As substituting for Si at the Σ5 (310)[001] symmetric tilt grain boundary in diamond-cubic Si, substituting on the most open Si site, charge +1, one solute atom per 0.94 nm² by r2SCAN (remark: not checked against measurements; no finite-size charge correction) -> segregation energy from substitutional solution in bulk silicon (negative when the solute is bound) 0.06 eV